Q: What does DFT-PBEsol give for Ga13CN (R3m)?
A: The K_0 is 73 GPa.

Task: estimate the DFT-PBEsol result for the (11-20) surface plane of In2GeSTe2 (P3m1) (film 8.3 angstroms in thickness).
Answer: mean nearest-neighbor separation 2.675 Å, z_max − z_min of the slab's atomic positions 7.343 Å and minimum atomic pair distance r_min 2.387 Å

Task: estimate the TM result for the (110) surface plane of AlCu2Mn Heusler alloy (Fm-3m) (film 8.3 angstroms in thickness).
Answer: total magnetic moment per atom 1.0 μB/atom

Task: estimate the HISS+SOC result for the (100) surface plane of CuNiZrSi2 (I-4m2) (film 5.6 angstroms in thickness).
Answer: computed VBM–CBM gap 0.0 eV

Task: estimate the DFT (LDA) result for S-site Sb (SbS) (site 4 of 4) in CrCsP2S7 (C2) (1/28 substitution) (remark: doubtful).
Answer: net spin magnetic moment per cell 11 μB and largest on-site spin moment 3.148 μB

Q: What does WC give for the (10-10) surface of CsBr (P63/mmc) (12.9 Å film)?
A: The electron affinity is 0.8 eV.

Q: What does r²SCAN+D3(BJ)-ATM give for a sheet of WMoS3Se (Pmc21) (1 layer) (remark: doubtful)?
A: The electron affinity is 4.3 eV.

Task: estimate the AM05 result for a neutral vacant Pb site (VPb) in HgPbBaO2Br2 (Cm) (28 atoms per supercell, pure elements as reference) (remark: doubtful: it includes the strain energy of another functional's geometry).
Answer: formation energy E_f 4.5 eV

Q: What does PBEsol+DMFT give for the neutral Mg self-interstitial (Mg_i) in MoMg3O6 (R-3) (cell size N_atoms = 40)?
A: The largest long-lived d-shell local moment in the paramagnetic state is 0.844 μB and the instantaneous d-shell moment (maximum over sites) is 1.621 μB.

Task: estimate the DFT-PBEsol result for the (10-10) surface plane of Ag5Pt (P-62m) (film 4.3 angstroms in thickness).
Answer: electronic density of states near the Fermi level (within about 0.2 eV) 0.336 states/eV per atom

Q: What does PET-OMAD-S (machine-learned potential) give for GaIn5Cu2P4S4 (I-42m)?
A: The formation energy from the elements is -0.4 eV/atom.

Q: What does r²SCAN+D3(BJ) give for SnV2ZrSe8 (C2)?
A: The mean atomic volume is 23 Å³ per atom.